Q: What does r2SCAN meta-GGA give for tetragonal NaCuC2 (P4/mmm) (remark: doubtful)?
A: The static relative permittivity is 6.

Task: estimate the DFT (PBEsol) result for tetragonal MgB2GeN4 (I-42m) (+1.2% uniaxial strain parallel to [100]).
Answer: static relative permittivity 11

Task: estimate the r2SCAN meta-GGA result for monoclinic K3Cu2AgC6 (C2/m).
Answer: static relative permittivity 6

Task: estimate the r2SCAN meta-GGA result for Tl3VSeS3 (R3m).
Answer: static relative permittivity 21

When unstrained CaSiO3 (α, C2/c) is measured, the static permittivity is 6.82 (ceramic, at microwave frequency).
Task: estimate the DFT (PBEsol) result for two-layer pseudowollastonite (CaSiO3) ((001) in-plane biaxial strain of +2%, no out-of-plane cell relaxation).
Answer: static relative permittivity 12

Task: estimate the DFT (PBEsol) result for tetragonal ordered CsLiTe0.75S0.25 (I4mm).
Answer: static relative permittivity 10

Q: What does DFT (PBEsol) give for ZrPd2O6 (P-31m) (remark: doubtful)?
A: The static relative permittivity is 23.

Task: estimate the DFT-LDA result for cubic RaZrO3 (Pm-3m).
Answer: static relative permittivity 46

Q: What does DFT (PBEsol) give for tetragonal HfSnS4 (I-4)?
A: The static relative permittivity is 9.

Q: What does r2SCAN meta-GGA give for rhombohedral Na2SiSeO6 (R3)?
A: The static relative permittivity is 8.

Q: What does r2SCAN meta-GGA give for tetragonal CuPS3 (P4_2/mnm) (+2.4% uniaxial strain parallel to [001])?
A: The static relative permittivity is 9.

Q: What does r2SCAN meta-GGA give for monoclinic NaC2S2 (C2/m)?
A: The static relative permittivity is 8.

Task: estimate the DFT (PBEsol) result for rhombohedral TeSeO6 (R32) (m/n superlattice, m = 2, n = 2) (remark: doubtful).
Answer: static relative permittivity 21

Q: What does SOGGA give for monoclinic SrSF (C2/m)?
A: The static relative permittivity is 9.

Q: What does DFT (PBEsol) give for tetragonal LiCuInAlS4 (I-4)?
A: The static relative permittivity is 9.

Task: estimate the r2SCAN meta-GGA result for cubic ordered Cd2Si0.5Ge0.5O4 (F-43m) (at the lattice parameters of Zn4SiGeO8).
Answer: static relative permittivity 8

Task: estimate the DFT (PBEsol) result for tetragonal Li4OBrI (I4mm).
Answer: static relative permittivity 12

Task: estimate the DFT (PBEsol) result for rhombohedral Rb2AuCl (R3m).
Answer: static relative permittivity 6

Task: estimate the PBEsol+D3(BJ) result for cubic Rb2SCl6 (Fm-3m) (-0.5% uniaxial strain parallel to [111]).
Answer: static relative permittivity 8

When unstrained MgAl2O4 (spinel, Fd-3m) is measured, the static permittivity is 8.6 (ceramic, plasma-sprayed free-standing coating, at 10 kHz).
Task: estimate the r2SCAN meta-GGA result for MgAl2O4 (Cmcm) (+2.25% uniaxial strain along [100], other dimensions held).
Answer: static relative permittivity 17

Q: What does r²SCAN+D4 give for tetragonal Cs2SeI4 (I4/mmm) (-3% biaxial strain parallel to (001))?
A: The static relative permittivity is 7.

Q: What does DFT (PBEsol) give for hexagonal Na2TiF6 (P-62m) (remark: doubtful: two programs disagree under PBEsol)?
A: The static relative permittivity is 20.

Experiment gives unstrained KCN (cubic, Fm-3m) a static permittivity of 6.2 (at 2 MHz).
Task: estimate the DFT (PBEsol) result for orthorhombic KCN (Pmmn) (+2.25% shear, axes [001] and [100]).
Answer: static relative permittivity 5

Q: What does DFT (PBEsol) give for tetragonal AgAlSiSe4 (I-4) (+1% uniaxial strain parallel to [001])?
A: The static relative permittivity is 10.